Q: What does r2SCAN give for a (001) slab of alpha-PrIr2Si2?
A: The work function φ is 2.47 eV.

Q: What does phonons alone in r²SCAN, at 300 K give for orthorhombic CoNi2Si6 (Cmcm) (spin-orbit: if heavy)?
A: The intrinsic (phonon-limited) resistivity ρ_e-ph at T = 300 K (r²SCAN plus SOC correction, if any) is 6.29 μΩ-cm and the electron MFP at 300 K (r²SCAN, incl. SOC correction if any) is 32.4 nm.